crystal, space group, system, functional, remark, longitudinal acoustic velocity (polycrystalline average) [km s⁻¹], S-wave velocity of the polycrystalline material [km s⁻¹], ΘD (elastic) [K], expt.
Sr₂HfGeO₆, "Fm-3m, No. 225", -, MACE-MPA-0 (machine-learned potential), -, 6.589, 3.813, 541.3, -
rocksalt CdS, "Fm-3m, No. 225", -, PET-OMAD-S (machine-learned potential), -, 4.532, 2.429, 298.8, "CdS (P63mc): longitudinal speed of sound = 4.25 km/s (single crystal, low temperature, resonant Brillouin scattering), Debye temperature = 215 K (from elastic constants, low-temperature limit, T = 0); CdS (hexagonal, class 6mm, P63mc): transverse speed of sound = 1800 m/s (piezoelectrically stiffened shear mode v4D)"
wurtzite SiGe, P63mc, -, GFN1-xTB (tight binding), -, 5.907, 3.235, 376.7, -
Sr₂GaBiO₆, "Fm-3m, No. 225", -, PBEsol, doubtful, 5.939, 3.359, 471.7, -
cubic ZrO2, Fm-3m, -, SevenNet-0 (machine-learned potential), -, 7.640, 3.942, 584.2, "ZrO2 (phase not stated): longitudinal speed of sound = 7020 m/s (ceramic, sample density 5.70 g/cm3), transverse speed of sound = 3660 m/s (ceramic, sample density 5.70 g/cm3)"
Eu₃FeO, "Pm-3m, No. 221", -, SevenNet-0 (machine-learned potential), -, 3.356, 1.939, 217.0, -
B1 CrN, -, -, PET-OMat-S (machine-learned potential), not the ground state, 7.828, 4.672, 745.9, -
antiperovskite Ca₃PbO, "Pm-3m, No. 221", -, MACE-MPA-0 (machine-learned potential), -, 4.706, 2.881, 330.1, -
face-centered cubic Ti, -, -, PBE, -, 5.885, 2.857, 369.2, "Ti (P63/mmc): longitudinal speed of sound = 6070 m/s (298 K), transverse speed of sound = 3.2 km/s (293 K); Ti (hcp, P63/mmc): Debye temperature = 420 K (determined near 4 K)"
Fe, "Fm-3m, No. 225", -, MACE-MPA-0 (machine-learned potential), -, 4.277, 2.899, 432.7, "Fe (Im-3m): longitudinal speed of sound = 5.85 km/s (plate (bulk) velocity); Fe (bcc, Im-3m): transverse speed of sound = 3226 m/s (polycrystal); Fe (phase not stated): Debye temperature = 470 K (mostly from low-temperature calorimetry)"
CuAu-I-type PdMn, -, -, PBE, not the ground state, 4.777, 2.397, 323.4, -
rocksalt BaS, -, -, MACE-MPA-0+D3(BJ) (machine-learned potential), -, 4.348, 2.490, 257.4, -
cubic perovskite CsSnI₃, -, -, LDA, -, 2.793, 1.409, 133.6, -
cubic CsHgCl₃, "Pm-3m, No. 221", -, PBE, -, 3.007, 1.474, 156.1, -
Al₃BP₂As₂, "Pmm2, No. 25", -, LDA, -, 6.994, 4.005, 498.6, -
cubic spinel CdIn₂O₄, -, using the ZnIn₂O₄ cell parameters, PET-MAD-S 1.6 (machine-learned potential), -, 5.817, 1.931, 280.6, -